Crystal; Space group; Theory; Imaginary part of the film's refractive index at 365 nm; Optical constant n of the film at a wavelength of 365 nm
Sc3ZrRh4SbTe3; P-42m; r²SCAN with the gap of HSE06, with independent particles; 2.37; 3.72
CaNi3CoO8; R-3m; r²SCAN+U, with independent particles; 1.46; 2.59
Ta2WAu3; P4/mmm; r²SCAN, with independent particles; 2.99; 3.10
Mo2AlSi3; P3112; r²SCAN, with independent particles; 2.16; 4.06
Li4In7AlGe4Sb4; R3m; r²SCAN+rVV10 with the gap of HSE06, with independent particles; 2.68; 4.08
NiAu6; R-3m; r²SCAN, with independent particles; 2.15; 1.43
AlGeInLiSb; R3m; r²SCAN+rVV10 with the gap of HSE06, with independent particles; 2.37; 4.31
TiAl3-type Pt3Ta; -; r²SCAN, with independent particles; 4.11; 4.54
CuO2Pd; Pmna; r²SCAN+U with the gap of HSE06, with independent particles; 1.20; 3.45
ordered GeSb0.5As1.5; Pbam; r²SCAN+rVV10 with the gap of HSE06, with independent particles; 2.42; 3.94
Bi3CoHf3Ir2; Imm2; r²SCAN with the gap of HSE06, with independent particles; 2.32; 4.35
AgCuLi3NaSb2; Pmm2; r²SCAN+rVV10 with the gap of HSE06, with independent particles; 2.26; 4.00
Al4Ca3Mg2P2Si4; C2/m; r²SCAN, with independent particles; 2.68; 3.71
RuWO4; P21212; r²SCAN+U with the gap of HSE06, with independent particles; 1.87; 3.43
NaLi11Ag6BiSb5; Pmm2; r²SCAN with the gap of HSE06, with independent particles; 2.48; 4.09
Al3La4O10; I4/mmm; r²SCAN, with independent particles; 0.19; 2.03
BOs3Pa; P63/mmc; r²SCAN+rVV10, with independent particles; 3.07; 4.14
IrNi4Ta2; C2/m; r²SCAN, with independent particles; 3.69; 3.33
BeIr2Ti; Fm-3m; r²SCAN, with independent particles; 2.57; 4.38
Sc2ZrRu3; P4/mmm; r²SCAN, with independent particles; 2.46; 3.73
CuLiO2; C2/m; r²SCAN+U with the gap of HSE06, with independent particles; 0.49; 3.11
Bi3Ir8S2Sb5Se6; P1; r²SCAN with the gap of HSE06, with independent particles; 2.46; 4.09
orthorhombic palladium disulfide; -; r²SCAN, with independent particles; 1.69; 2.75
O7PtRh3; P-1; r²SCAN with the gap of HSE06, with independent particles; 1.71; 2.93
HfPtRuSnTeZr; Pmm2; r²SCAN with the gap of HSE06, with independent particles; 2.79; 4.10
BiHf2Ir2PtSb2Sc; Imm2; r²SCAN with the gap of HSE06, with independent particles; 2.49; 4.11
AgGe2P3; Cmc21; r²SCAN with the gap of HSE06, with independent particles; 2.64; 3.34
AgRh3Se8; R-3; r²SCAN+rVV10, with independent particles; 2.44; 2.90
Bi2S4Sn; R-3m; r²SCAN with the gap of HSE06, with independent particles; 3.22; 4.06
BOs2Sc; Cmcm; r²SCAN, with independent particles; 2.77; 3.76
IrSeTe; Pnma; r²SCAN+rVV10 with the gap of HSE06, with independent particles; 2.40; 3.86
Fe2RuSe3Te3; Pmn21; r²SCAN+rVV10 with the gap of HSE06, with independent particles; 2.47; 3.98